| Crystal | Symmetry | Functional | Remark | E$_{mix}$ (ref. Co$_{2}$NiAl$_{3}$ and Co$_{2}$NiIn$_{3}$, both P4/mmm) [meV atom⁻¹] |
|---|---|---|---|---|
| Co$_{4}$Ni$_{2}$AlIn$_{5}$ intermetallic | I4/mmm, No. 139 | HISS | doubtful: the cell and its end members may not have kept one structure | 351.8 |
| Co$_{4}$Ni$_{2}$Al$_{5}$In intermetallic | I4/mmm, No. 139 | PBEsol+SOC | doubtful: it includes the strain energy of another functional's geometry | 40.48 |